Simulation summary

Formula  Symmetry  Case  Theory  Remark  Result
Sr2ScO3Cl  P4/nmm  -3% uniaxial strain along [110]  HSE06+BSE  -  n_BSE(589 nm) 2.025
SnSi2CGe2  I-4m2  -  r²SCAN  -  mean atomic volume 19.1 A^3/atom
Hf5Cd  P4/mmm  +2% uniaxial strain along [100]  r²SCAN  -  N(E) within ~0.2 eV of EF 1.115 states/eV per atom; strain energy 2.964 meV/atom; stress along the uniaxial loading direction (positive for tension) 2.103 GPa
tetragonal GaCdBaGe₂  I4̄m2  -  HSEsol  -  N(E) within ~0.2 eV of EF 0.248 states/eV per atom
tetragonal Zn₂AcPN₄  I4̄2m  +0.75% biaxial strain parallel to (100)  r²SCAN  -  lowest zone-center optical phonon frequency (negative if imaginary) 144.0 cm⁻¹; average ε∞ 6.121; isotropically averaged refractive index n(λ → ∞) 2.474
BaSrPd2Si2Ge4  Amm2  -  SevenNet-0 (machine-learned potential)  -  vt (polycrystal) 1.590 km/s; Debye characteristic temperature from elastic data 194.6 K
monoclinic Sn₂SiGe₂  Cm  -  BLYP  doubtful: it includes the strain energy of another functional's geometry  formation energy 0.15 eV atom⁻¹
Sn2CGe  P63mc  -  PET-OMat-S (machine-learned potential)  -  lowest zone-center optical phonon frequency (negative if imaginary) 34.76 cm⁻¹
tetragonal copper nitroprusside (CuFeC₅N₆O)  -  +2.4% biaxial strain parallel to (001)  PBEsol  -  lowest zone-center optical phonon frequency (negative if imaginary) 20.21 cm⁻¹
monoclinic Zn₄Au₄Y₂CaSr  C2/m  -  r²SCAN  -  shortest Zn–neighbor distance in the first coordination shell 2.591 angstrom; longest center-to-vertex distance in the Zn coordination polyhedron 2.621 angstrom
ScTiAu2  P4/mmm  -  PBEsol  -  formation energy -0.58 eV atom⁻¹
rhombohedral SnBaK₂I₆  R3  -  PBEsol  -  CBM effective mass 0.88 m0
rhombohedral Sn₂HgZnO₆  R3  -  PBEsol  without LO-TO splitting  highest-frequency Γ mode without LO–TO splitting 668 cm⁻¹
AgZn2InO4  I-42m  -3% uniaxial strain along [110], other dimensions held  r²SCAN  -  mean nearest-neighbour (NN) spacing 2.010 angstrom; shortest In–neighbor distance in the first coordination shell 2.051 angstrom; longest center-to-vertex distance in the In coordination polyhedron 2.057 angstrom
monoclinic Sc₄GeO₈  C2/m  -  LDA  -  calculated minimum vertical band gap 3.454 eV
hexagonal Ti₃Ta₃Ge₂Si  P6̄2m  -  HSE06  -  N(E) within ~0.2 eV of EF 0.398 states/eV per atom